Calculated properties

r2SCAN+U run on Na2UF6 [C2/m] finished: formation energy from the elements = -3.48 eV per atom
HSE06+D3 run on EuB2O3F2 [P31m] finished: magnetic moment = 0.88 Bohr magnetons per atom
r2SCAN+U run on Co2O(PO4) [I4_1/amd, #141] finished: volume per atom = 10.8 Å^3/atom
DFT-r2SCAN run on ScIrSi [Pnma] finished: volume per atom = 15.9 Å^3/atom
r2SCAN+rVV10 run on Al(SeO3)Cl·6H2O [R3] finished: calculated direct gap Eg^dir = 5.57 eV
r2SCAN+U run on Mg7Fe3O10 [P-1, #2] finished: formation energy from the elements = -2.56 eV per atom
r2SCAN+U run on CrVO4-type InPO4 [Cmcm] finished: magnetic moment = 0.00 Bohr magnetons per atom
DFT-r2SCAN run on Ca3MgN [P2_1/m, #11] finished: crystallographic density Dx = 2.02 g/cc, energy relative to competing phases = 60 meV atom⁻¹, cohesion energy = 3.08 eV per atom, electronic density of states at the Fermi level N(EF) = 0.43 per eV per atom